With r2SCAN, we obtain for BaThO₃ (space group Pnma) a shear modulus of elasticity of 52 GPa and a Young's modulus E of 136 GPa.

With r2SCAN, we obtain for PdAlO₂ (space group R-3m) a shear modulus of elasticity of 103 GPa and a Young's modulus E of 265 GPa.

Calculations on ScVN₂ (space group P6₃/mmc) with r2SCAN yield a shear modulus of elasticity of 197 GPa and a Young's modulus E of 477 GPa.

With r2SCAN, we obtain for Au₂O₃ (space group Fdd2) a shear modulus of elasticity of 45 GPa and a Young's modulus E of 119 GPa.

With r²SCAN+U, we obtain for FePO₄ (space group P-1) a shear modulus of elasticity of 31 GPa and a Young's modulus E of 73 GPa.

Calculations on rock-salt InTe with r²SCAN+rVV10 yield a shear modulus of elasticity of 16 GPa and a Young's modulus E of 42 GPa.

Calculations on RuTe₂ (space group Pa-3) with r2SCAN yield a shear modulus of elasticity of 85 GPa and a Young's modulus E of 207 GPa.

With r²SCAN+rVV10, we obtain for CsRb₂Au₃Bi₂ (space group R3m) a shear modulus of elasticity of 8 GPa and a Young's modulus E of 20 GPa.

Calculations on KNdTiO₄ (space group P4/nmm) with r²SCAN+rVV10 yield a shear modulus of elasticity of 51 GPa and a Young's modulus E of 133 GPa.

Calculations on VMoC₂ (space group R-3m) with r2SCAN yield a shear modulus of elasticity of 207 GPa and a Young's modulus E of 515 GPa.

With r²SCAN+rVV10, we obtain for Rb₂Pb₂S₃ (space group C2/c) a shear modulus of elasticity of 11 GPa and a Young's modulus E of 28 GPa.

With r2SCAN, we obtain for ScOsGe (space group P-62m) a shear modulus of elasticity of 103 GPa and a Young's modulus E of 260 GPa.

Calculations on TaCoGe (space group P4/nmm) with r2SCAN yield a shear modulus of elasticity of 100 GPa and a Young's modulus E of 260 GPa.

Calculations on ScCoSi₂ (space group Cmcm) with r2SCAN yield a shear modulus of elasticity of 98 GPa and a Young's modulus E of 242 GPa.

With r2SCAN, we obtain for KBaRh₄As₄ (space group Cmmm) a shear modulus of elasticity of 38 GPa and a Young's modulus E of 96 GPa.

With r2SCAN, we obtain for GdRh₃H₄ (space group Pm-3n) a shear modulus of elasticity of 45 GPa and a Young's modulus E of 125 GPa.